Computed values

When the neutral P vacancy (site 4 of 4) in triclinic GaAl₇P₄As₄ in P1 (32-atom host supercell) is calculated with r²SCAN, the average nearest-neighbor outward relaxation at the defect site is -0.174 angstrom and the maximum change in position of a host atom is 0.379 angstrom. We ran r²SCAN on the neutral Ni vacancy (5-fold site) in hexagonal Ni₅Si₃ in P6₃/mcm (32-atom host supercell) and found that its average nearest-neighbor outward relaxation at the defect site is -0.059 angstrom and its maximum change in position of a host atom is 0.129 angstrom. When the neutral Ge vacancy (site 1 of 6) in rhombohedral Ge₆SiC in R3m (32-atom host supercell) is calculated with r²SCAN, the average nearest-neighbor outward relaxation at the defect site is -0.600 angstrom and the maximum change in position of a host atom is 2.165 angstrom. When the neutral Al vacancy (site 3 of 3) in trigonal ordered Ga₀.₅Al₀.₅As in P3m1 (36-atom host supercell) is calculated with r²SCAN, the average nearest-neighbor outward relaxation at the defect site is -0.178 angstrom and the maximum change in position of a host atom is 0.189 angstrom. When neutral Au on the As site in trigonal Ca₂Au₂AsSb in P3m1 (24-atom host supercell) is calculated with GGA-PBEsol, the average nearest-neighbor outward relaxation at the defect site is 0.099 angstrom and the maximum change in position of a host atom is 0.424 angstrom. When neutral In on the Sb site in orthorhombic InAl₃As₃Sb in Amm2 (32-atom host supercell) is calculated with r²SCAN, the average nearest-neighbor outward relaxation at the defect site is 0.029 angstrom and the maximum change in position of a host atom is 0.214 angstrom. We ran r²SCAN on the neutral Sr vacancy in cubic Sr₃LaFe₄O₁₂ in Im-3m (40-atom host supercell) and found that its average nearest-neighbor outward relaxation at the defect site is 0.063 angstrom and its maximum change in position of a host atom is 0.064 angstrom. When the neutral Sn vacancy (site 3 of 4) in trigonal ZrSn₄S₂Se₈ in P3m1 (45-atom host supercell) is calculated with r2SCAN+D3(BJ) (remark: doubtful: the cell's symmetry or starting geometry may have kept it from a lower structure), the average nearest-neighbor outward relaxation at the defect site is -0.039 angstrom and the maximum change in position of a host atom is 0.839 angstrom.